Calculations on Tb2Sn2O7 (Fd-3m) with derived from HSE06, and from the study of doping limits (r²SCAN, against HSE06's band edges) yield a width of the Fermi-level window between the doping limits of 3.19 eV.